When a nearest-neighbor Al_Hf–Sc_Hf pair in HfO₂ in Pca2₁, #29 (charge -1, spin 1/2, about C1 symmetry, nucleus: Hf with 7 O at 2.06 to 2.33 Å, 3.61 Å from the atom with the most spin) is calculated with PBEsol on HSE06 geometries (remark: this charge is never the stable one; the electron may be partly the host's own), the net spin on the atom (in its Voronoi cell) is 0.000 electrons.